Computed values

* YRhAu₂ [P4/mmm]: DFT-r2SCAN formation energy -0.72 eV/atom
* HfPtPdCu [I4̄m2], (001) plane strained biaxially by +2.4%, remaining dimensions unchanged: r2SCAN+SOC density of states within about 0.2 eV of the Fermi level 0.370 states/eV per atom, mean Fermi velocity 5.529 10⁵ m/s, energy relative to the unstrained cell 21.92 meV/atom, mean in-plane stress, positive in tension 8.943 GPa
* Ca₂PdZn₂ [Immm]: DFT-PBEsol longitudinal speed of sound in a polycrystal 4.145 km/s, transverse speed of sound in a polycrystal 2.164 km/s, elastic Debye temperature 260.4 K
* ZrAuCu4 [F-43m]: HISS (remark: without LO-TO splitting) highest zone-center phonon frequency 323 cm-1
* ordered Hg₀.₂₅Zn₀.₇₅Te [Amm2]: rMGGAC calculated smallest direct gap 1.863 eV
* Zr₂SnPtS₈ [P3m1]: rVV10 lowest optical phonon at the zone centre (negative if imaginary) 20.15 cm⁻¹
* V₄Pd [I4/mmm]: DFT-PBEsol (remark: without LO-TO splitting) highest zone-center phonon frequency 310 cm-1
* Cu2InAlSe4 [I-42m]: evGW@r2SCAN calculated band gap 0.85 eV
* BaSrAg₂S₂Se [Cm], at a pressure of 3 GPa: DFT-HSE06 calculated band gap 1.89 eV
* Rb₂SrCdCl₆ [Fm3̄m]: MACE-MPA-0 (machine-learned potential) (remark: without LO-TO splitting) highest zone-center phonon frequency 272 cm-1
* Hf₂ZrVN₄ [P3m1]: DFT-PBEsol (remark: without LO-TO splitting) highest zone-center phonon frequency 658 cm-1
* Pd₃Cu₂Ag [P3̄m1]: HISS calculated band gap 0.00 eV
* SrCa₂Zn [P4/mmm]: DFT-r2SCAN density of states within about 0.2 eV of the Fermi level 0.936 states/eV per atom, mean Fermi velocity 3.846 10⁵ m/s, Drude plasma energy (mean over directions) 3.906 eV, Drude plasma energy (in the basal plane) 3.846 eV, Drude plasma energy (along c) 4.022 eV, resistivity times mean free path, ρλ (mean over directions) 17.87 10⁻¹⁶ Ω m²
* NaAl₂S₃I [Cm], (001) biaxial strain, ε = -2.25%: mBEEF (remark: doubtful: the cell may not be fully relaxed) energy relative to the unstrained cell 6.339 meV/atom, mean in-plane stress, positive in tension -1.573 GPa
* Cd₂HgZnSe₄ [P4̄m2]: DFT-PBEsol bulk modulus 55 GPa
* NiCN₂ [R3̄m], (0001) plane strained biaxially by -4.5%, remaining dimensions unchanged: r2SCAN+rVV10 net magnetic moment 0.00 μB/atom